When AgZnTe2 [I-42d] is calculated with PET-OMat-S (machine-learned potential), the elastic constant C44 is 3.47 GPa and the Poisson's ratio (Hill average) is 0.455.

We ran EAM (force field) on Pt4NiAg [P4/mmm] and found that its elastic constant C44 is 66.01 GPa, its Poisson's ratio (Hill average) is 0.373, its longitudinal speed of sound in a polycrystal is 3.843 km/s, its transverse speed of sound in a polycrystal is 1.728 km/s and its elastic Debye temperature is 238.5 K.

When CoPd3Ni4 [I4/mmm] is calculated with SevenNet-l3i5 (machine-learned potential), the elastic constant C44 is 96.15 GPa, the Poisson's ratio (Hill average) is 0.350, the longitudinal speed of sound in a polycrystal is 5.287 km/s, the transverse speed of sound in a polycrystal is 2.540 km/s and the elastic Debye temperature is 364.4 K.

When Ru4FeIr4 [I4/mmm] is calculated with PET-OMat-S (machine-learned potential), the elastic constant C44 is 255.5 GPa, the Poisson's ratio (Hill average) is 0.128, the longitudinal speed of sound in a polycrystal is 5.396 km/s, the transverse speed of sound in a polycrystal is 3.524 km/s and the elastic Debye temperature is 479.7 K.

We ran PET-MAD-S 1.6 (machine-learned potential) on KNaPH [P3m1] and found that its elastic constant C44 is 6.07 GPa, its Poisson's ratio (Hill average) is 0.254, its longitudinal speed of sound in a polycrystal is 4.559 km/s, its transverse speed of sound in a polycrystal is 2.616 km/s and its elastic Debye temperature is 305.8 K.

When HfTiSi [P4/nmm] is calculated with PET-OMat-S (machine-learned potential), the elastic constant C44 is 73.89 GPa and the Poisson's ratio (Hill average) is 0.313.

We ran MACE-MPA-0 (machine-learned potential) on RuCoNi2 [P-6m2] and found that its elastic constant C44 is 95.25 GPa and its Poisson's ratio (Hill average) is 0.288.

We ran PET-OMat-S (machine-learned potential) on Sc4Au2AgGa [R-3m] and found that its elastic constant C44 is 28.59 GPa, its Poisson's ratio (Hill average) is 0.336, its longitudinal speed of sound in a polycrystal is 4.118 km/s, its transverse speed of sound in a polycrystal is 2.048 km/s and its elastic Debye temperature is 253.1 K.

When B2NP [R3m] is calculated with PET-MAD-S 1.6 (machine-learned potential), the elastic constant C44 is 179.2 GPa, the Poisson's ratio (Hill average) is 0.208, the Vickers hardness (empirical estimate) is 24.75 GPa, the longitudinal speed of sound in a polycrystal is 11.87 km/s, the transverse speed of sound in a polycrystal is 7.203 km/s and the elastic Debye temperature is 1150 K.

We ran PET-OMat-S (machine-learned potential) on Sc4CSeS2 [I4/mmm] and found that its elastic constant C44 is 49.72 GPa, its highest zone-centre vibration of the computed cell is 535.0 cm⁻¹, its Poisson's ratio (Hill average) is 0.234, its longitudinal speed of sound in a polycrystal is 6.809 km/s, its transverse speed of sound in a polycrystal is 4.015 km/s and its elastic Debye temperature is 511.0 K.

We ran MACE-MPA-0 (machine-learned potential) on LaScPd2 [P4/mmm] and found that its elastic constant C44 is 22.07 GPa, its Poisson's ratio (Hill average) is 0.344, its longitudinal speed of sound in a polycrystal is 3.672 km/s, its transverse speed of sound in a polycrystal is 1.792 km/s and its elastic Debye temperature is 216.6 K.

We ran SevenNet-l3i5 (machine-learned potential) on Pt12CoNi2 [I4/m] and found that its elastic constant C44 is 104.2 GPa, its highest zone-centre vibration of the computed cell is 215.2 cm⁻¹, its energy of mixing from Pt4Ni and Pt4Co in the I4/m structure is -0.601 meV/atom, its Poisson's ratio (Hill average) is 0.377, its longitudinal speed of sound in a polycrystal is 4.346 km/s and its transverse speed of sound in a polycrystal is 1.929 km/s.

When CsK2OCl [P4/mbm] is calculated with optB88-vdW, the elastic constant C44 is 9.54 GPa, the highest zone-centre vibration of the computed cell is 282.0 cm⁻¹, the Poisson's ratio (Hill average) is 0.272, the longitudinal speed of sound in a polycrystal is 3.635 km/s, the transverse speed of sound in a polycrystal is 2.033 km/s and the elastic Debye temperature is 218.7 K.

When MgV4GaC2 [P-6m2] is calculated with PET-OMAD-S (machine-learned potential), the elastic constant C44 is 88.20 GPa, the Poisson's ratio (Hill average) is 0.237, the longitudinal speed of sound in a polycrystal is 6.821 km/s, the transverse speed of sound in a polycrystal is 4.004 km/s and the elastic Debye temperature is 574.0 K.

We ran PET-OMat-S (machine-learned potential) on VCrFe [P4/nmm] and found that its elastic constant C44 is 80.33 GPa, its Poisson's ratio (Hill average) is 0.291, its longitudinal speed of sound in a polycrystal is 6.392 km/s, its transverse speed of sound in a polycrystal is 3.470 km/s and its elastic Debye temperature is 504.1 K.

We ran DFT (PBEsol) on Pb3Sn2SeTe4 [I4/mmm] and found that its elastic constant C44 is 13.74 GPa, its Poisson's ratio (Hill average) is 0.259, its longitudinal speed of sound in a polycrystal is 3.273 km/s, its transverse speed of sound in a polycrystal is 1.868 km/s and its elastic Debye temperature is 195.8 K.